Calculated properties

With PBEsol+SOC, we obtain for a Cu-for-Au substitution (CuAu) in AuHfN [R-3m] (1 in 8) a substitution energy E_sub of 0.91 eV.

With DFT-PBEsol, we obtain for a Lu-for-Hf substitution (LuHf) (4-fold site) in Hf3Si2 [P4/mbm] (1 in 24) a substitution energy E_sub of 0.63 eV.

Calculations on an As-for-P substitution (AsP) (4-fold site) in Co2P2Th [P4/nmm] (1 in 12) with DFT (r2SCAN) yield a substitution energy E_sub of 0.85 eV.

With DFT (r2SCAN), we obtain for a S-for-O substitution (SO) in Eu2I2O [Ibam] (1 in 6) (remark: doubtful: it includes the strain energy of another functional's geometry) a substitution energy E_sub of 2.26 eV.

With DFT-PBEsol, we obtain for an I-for-Cl substitution (ICl) (3-fold site) in BeCl3Cs [C2/m] (1 in 18) a substitution energy E_sub of 1.16 eV.

Calculations on a Se-for-Te substitution (SeTe) in Te2Y6Zn [P-62m] (1 in 6) with r2SCAN+SOC (remark: doubtful: it includes the strain energy of another functional's geometry) yield a substitution energy E_sub of -0.16 eV.

Calculations on an Y-for-Pd substitution (YPd) (next to 5 Pd and 5 Ti) in Pd5Ti3 [P4/mmm] (1 in 20) with hybrid DFT (HSE06) yield a substitution energy E_sub of 1.64 eV.

With r2SCAN-L, we obtain for Au substituting for Pd (next to 7 Al, 1 Hf and 6 Pd) in HfPd3Al2 [P-3m1] (1 in 18) (remark: doubtful: it includes the strain energy of another functional's geometry) a substitution energy E_sub of 0.99 eV.

With hybrid DFT (HSE06), we obtain for a Mn-for-Si substitution (MnSi) in chalcopyrite magnesium silicon arsenide [I-42d] (1 in 8) (remark: doubtful: it includes the strain energy of another functional's geometry) a substitution energy E_sub of 1.48 eV.

With hybrid DFT (HSE06), we obtain for an Al-for-Si substitution (AlSi) (5-fold site) in Mg5Si3 [Fmmm] (1 in 12) a substitution energy E_sub of 0.67 eV.

Calculations on a Te-for-S substitution (TeS) (next to 1 Ag and 3 In) in AgInS2 (silver indium sulfide) [Pmn21] (1 in 16) with optPBE-vdW (remark: doubtful: it includes the strain energy of another functional's geometry) yield a substitution energy E_sub of 0.61 eV.

With DFT-PBEsol, we obtain for a Sc-for-Cd substitution (ScCd) in CdAs2 (cadmium diarsenide) [I4122] (1 in 8) a substitution energy E_sub of -0.88 eV.

With OFR2, we obtain for an As-for-P substitution (AsP) (4-fold site) in Cu4LaP3 [P4/mmm] (1 in 12) (remark: doubtful: it includes the strain energy of another functional's geometry) a substitution energy E_sub of 0.24 eV.

With DFT-PBEsol, we obtain for In substituting for Au (site 2 of 3) in Ba2Au4Ga3Sn [C222] (1 in 12) a substitution energy E_sub of 0.38 eV.

With DFT (r2SCAN), we obtain for K substituting for Sr in SrSc2O4 [Cmcm] (1 in 6) a substitution energy E_sub of 4.78 eV.

Calculations on a Co-for-Ni substitution (CoNi) in Hf2Ni4Si4Ti [Immm] (1 in 12) with optB88-vdW (remark: doubtful: it includes the strain energy of another functional's geometry) yield a substitution energy E_sub of 0.08 eV.

Calculations on a Cd-for-Au substitution (CdAu) in Au2Pt7Sr3 [C2/m] (1 in 6) with BEEF-vdW (remark: doubtful: it includes the strain energy of another functional's geometry) yield a substitution energy E_sub of -0.08 eV.

Calculations on an As-for-N substitution (AsN) (6-fold site) in LaN2OTa [Fmm2] (1 in 16) with hybrid DFT (HSE06) (remark: doubtful: it includes the strain energy of another functional's geometry) yield a substitution energy E_sub of 3.69 eV.

Calculations on a Br-for-Te substitution (BrTe) in Hf6NiTe2 [P31m] (1 in 6) with optB88-vdW (remark: doubtful: it includes the strain energy of another functional's geometry) yield a substitution energy E_sub of 1.02 eV.

With SevenNet-l3i5 (machine-learned potential), we obtain for a Zn-for-Ni substitution (ZnNi) in CoNi2Pt9 [P4/mmm] (1 in 8) a substitution energy E_sub of -1.28 eV.

Calculations on a S-for-As substitution (SAs) in AsCuZn [Cmc21] (1 in 8) with DFT (LDA) (remark: doubtful: it includes the strain energy of another functional's geometry) yield a substitution energy E_sub of -0.30 eV.

With DFT-PBEsol, we obtain for an As-for-P substitution (AsP) (next to 2 Ga and 2 In) in Ga5In3P2Sb6 [Pmm2] (1 in 4) a substitution energy E_sub of -0.07 eV.

Calculations on Hg substituting for Ga in HfCoNiGa [F-43m] (1 in 8) with DFT (r2SCAN) yield a substitution energy E_sub of 1.43 eV.

Calculations on a P-for-O substitution (PO) in 2H delafossite silver aluminate (1 in 16) with DFT (LDA) (remark: doubtful: it includes the strain energy of another functional's geometry) yield a substitution energy E_sub of 6.84 eV.